Simulation summary

| formula | system | functional | remark | result |
|---|---|---|---|---|
| surface reaction Rh(CH2CHCH2)3_ads → Rh(CH2CHCH2)2(CH2CHCH)_ads + H_ads on Rh(111) with 7.6 × 10¹⁴ cm⁻² of preadsorbed CO | periodic surface cell of 1.57 square nanometres | rev-vdW-DF2 | this method missed its lab check on clean surfaces' barriers; an adsorbed state may be short-lived | transition-state energy relative to the adsorbed reactant 0.50 eV |
| single W adatom at a densely packed step edge of Nb(110) | - | RPBE | the adatom is metastable, as it's lower once it enters or rearranges the surface; the slab's magnetism may be an artefact | ΔE(terrace → step foot) -1.134 eV |
| (CH3)2NNH2* dissociation into N(CH3)2* and NH2* on Cl-precovered Ru(0001) (5.9 Cl/nm²) | periodic surface cell of 1.02 square nanometres | RPBE//rev-vdW-DF2 | - | transition-state energy relative to the adsorbed reactant 1.08 eV; coverage-induced shift of the transition-state energy from its clean-surface value, both relative to the gas phase 0.98 eV |
| SrTiO3 (amorphous) | reaction Ti-O + H2 → Ti-H + H-O of one molecule with one Ti-O bond, at a representative 1.74 Å Ti–O bond, attacked Ti coordinated by 5 O, leaving O by 1 Ti and 3 Sr at 111°, 127° and 142° to the bond | transition-state theory on r²SCAN+rVV10 | not checked against measurements; a learned potential made the glass; other bonds change too; may be several orders of magnitude too high; the search is unsure in glasses with a metal; reducing the cations instead may be far more favourable; the attacked bond doesn't fully break; no tunnelling or back reaction | log₁₀ of the pseudo-first-order rate constant per bond in s⁻¹, in equilibrium with gas at 1 bar and 25 °C -21.0 |